With MACE-MPA-0 (machine-learned potential), we obtain for Sc2GaAlO6 [R3] a min. optical phonon freq. at Γ (imag. as negative) of 166.5 cm⁻¹.
With PET-OMat-S (machine-learned potential), we obtain for TaZn3 [Pm-3m] a min. optical phonon freq. at Γ (imag. as negative) of 135.0 cm⁻¹.
With PET-OMAD-S (machine-learned potential), we obtain for ordered In2S2.5Se0.5 [C2] (+0.5% axial strain in the [100] direction) a min. optical phonon freq. at Γ (imag. as negative) of 56.16 cm⁻¹.
Calculations on PbCuOF [P4/nmm] with SevenNet-0 (machine-learned potential) yield a min. optical phonon freq. at Γ (imag. as negative) of -104.7 cm⁻¹.
With SevenNet-l3i5 (machine-learned potential), we obtain for Pb2HfTiO6 [R3m] a min. optical phonon freq. at Γ (imag. as negative) of -52.21 cm⁻¹.
With PET-MAD-S 1.6 (machine-learned potential), we obtain for half-Heusler zirconium nickel tin [F-43m] ((001)-plane biaxial strain: +2%, cell clamped out of plane) a min. optical phonon freq. at Γ (imag. as negative) of 178.0 cm⁻¹.
With PET-OMat-S (machine-learned potential), we obtain for Li2BiNbSe6 [P4/m] a min. optical phonon freq. at Γ (imag. as negative) of -197.3 cm⁻¹.
With PBE+D3, we obtain for CsBa2PI2 [P-6m2] (shear strain of +2.25% between the [0001] and [11-20] directions) a min. optical phonon freq. at Γ (imag. as negative) of 31.48 cm⁻¹.